{"formula": "TiSi3O8", "sg": "No. 166", "case": "-2.25% biaxial strain parallel to (11-20), zero out-of-plane strain", "xc": "GGA-PBEsol", "mean electron mass [electron masses]": 3.01}